DFT results

| formula | symmetry | system | theory | remark | formation energy [eV] |
|---|---|---|---|---|---|
| Sc6Sb5Se | C2/m | neutral Sb vacancy (site 1 of 3), 36-atom cell, from the pure elements | HSE06 | doubtful: it includes the strain energy of another functional's geometry | 3.45 |
| lanthanum chromium carbide La2Cr2C3 | No. 12 | neutral N in an interstitial position (N(i)), vs. pure elements, 28 atoms/cell | r2SCAN | - | -1.02 |
| Hf3PtS8 | - | neutral Pt-on-Hf antisite (site 1 of 2) in a sheet, 36-atom cell, from the pure elements | PBEsol | - | 3.66 |
| indium cobalt antimonide InCoSb | No. 216 | neutral In-site vacancy (VIn), vs. pure elements, 24 atoms/cell | MS0 | doubtful: it includes the strain energy of another functional's geometry | 1.65 |
| Sn4S3Se4Te | No. 6 | neutral S-site vacancy (VS) (site 3 of 3), vs. pure elements, 24 atoms/cell | LDA | - | 1.75 |
| cadmium mercury telluride Cd2HgTe3 | No. 115 | neutral Te-on-Hg antisite (TeHg), vs. pure elements, 24 atoms/cell | PBEsol | - | 1.50 |
| Sc2Pd2Ag intermetallic | No. 127 | neutral Sc-site vacancy (VSc), vs. pure elements, 30 atoms/cell | optB88-vdW | doubtful: it includes the strain energy of another functional's geometry | 2.34 |
| iridium nickel selenide IrNiSe4 | No. 12 | neutral Se-site vacancy (VSe) (next to 2 Ir and 1 Ni), vs. pure elements, 36 atoms/cell | HSE06+D3(BJ) | doubtful: it includes the strain energy of another functional's geometry | 2.21 |
| MgAu8Al2 intermetallic | No. 2 | neutral Au-site vacancy (VAu) (13-fold site), vs. pure elements, 33 atoms/cell | HSE06 | doubtful: it includes the strain energy of another functional's geometry | 0.70 |
| rubidium iron selenide RbFeSe2 | No. 15 | neutral Rb-site vacancy (VRb), vs. pure elements, 32 atoms/cell | PBEsol | - | 2.68 |
| AcScTeO6 | No. 149 | neutral O-site vacancy (VO), vs. pure elements, 27 atoms/cell | LAK | doubtful: it includes the strain energy of another functional's geometry | 3.75 |
| Zn4SSe3 | No. 8 | neutral S-on-Se antisite (SSe) (site 2 of 3), vs. pure elements, 32 atoms/cell | r2SCAN | - | -0.28 |
| VRh7 intermetallic | No. 225 | neutral Rh-on-vanadium antisite (Rh(V)), rhodium-rich, 32 atoms/cell | PBEsol | - | 0.00 |
| Ta6Ga5 | P63/mmc | neutral Ga vacancy (next to 8 Ta), 44-atom cell, Ta-rich | PET-OMAD-S (machine-learned potential) | - | 2.47 |
| Mg2Zn4SSe5 | No. 156 | neutral Mg-site vacancy (VMg) (site 1 of 2), vs. pure elements, 48 atoms/cell | MACE-MPA-0 (machine-learned potential) | - | 3.94 |
| Ga2Al3P3Sb2 | No. 44 | neutral Sb-site vacancy (VSb), vs. pure elements, 30 atoms/cell | MACE-MPA-0 (machine-learned potential) | - | 2.36 |